First-principles data

Within SCAN, ordered In0.2Ga0.4Al0.4P [R3m, no. 160] ((11-20) in-plane biaxial strain of +3%) is found to have a calculated direct gap Eg,dir of 1.151 eV.
Within PBE, ordered Hf0.5Zr0.5GeO4 [I-4, no. 82] ((001) in-plane biaxial strain of -3%) is found to have an orientationally averaged effective hole mass (harmonic average) of 1.528 m_e and a direction-averaged in-plane stress σip (positive for tension) of -14.62 GPa.
Within MACE-MPA-0 (machine-learned potential), Cd1 Cu1 O2 [P4/mmm, no. 123] (remark: without LO-TO splitting) is found to have a highest Γ-point phonon frequency of 514 cm^-1.
ordered GaTe0.25Se0.25S0.5 [P3m1, no. 156] was studied in PBE+D3(BJ), where its arithmetic mean of the Voigt and Reuss shear moduli equals 20.25 GPa, its aggregate Young's modulus Y (VRH) equals 50.01 GPa, its elastic stiffness constant C11 equals 92.38 GPa, its elastic stiffness constant C12 equals 26.25 GPa, its elastic stiffness constant C13 equals 11.08 GPa and its elastic stiffness constant C33 equals 36.23 GPa.
B1 In1 P2 [P-4m2, no. 115] ((001) in-plane biaxial strain of +3%) was studied in PBE+D4, where its lowest q = 0 optical phonon frequency ν_opt (minus sign if imaginary) equals 114.5 cm^-1.
Within PET-OMat-S (machine-learned potential), TaCuBr2F [Pmmm] is found to have a volume of 23 Å^3/atom.
Within PBEsol, Ge5 Si9 [Imm2, no. 44] is found to have an E_f of 0.0 eV atom⁻¹.
Se2 Te5 Zn7 [R3m, no. 160] (-2.4% (0001) biaxial strain, out-of-plane dimension fixed) was studied in PBE, where its average electron effective mass equals 0.09 m_e.
Within r2SCAN, ordered In0.5Ga0.5N [P-6m2, no. 187] is found to have a volume of 13 Å^3/atom.
Within SevenNet-l3i5 (machine-learned potential), Cr3 In1 N4 [Pm-3m, no. 221] (remark: not the ground state) is found to have a volume of 10 Å^3/atom.
Al2 N5 Sc1 Y2 [R3m, no. 160] was studied in SevenNet-l3i5 (machine-learned potential), where its E_f equals -1.3 eV atom⁻¹.
Within PET-MAD-S 1.6 (machine-learned potential), KCuH2O2 [Amm2] (at 6 GPa) is found to have a volume of 10 Å^3/atom.